| Crystal | Space group | Case | Theory | Remark | ω_max(Γ) [cm-1] |
|---|---|---|---|---|---|
| BaSrAu2Ga2Sn4 | Amm2 | - | DFT-PBEsol | without LO-TO splitting | 204 |
| Nb5Ni | Cmmm | at 5 GPa | PET-MAD-S 1.6 (machine-learned potential) | without LO-TO splitting | 243 |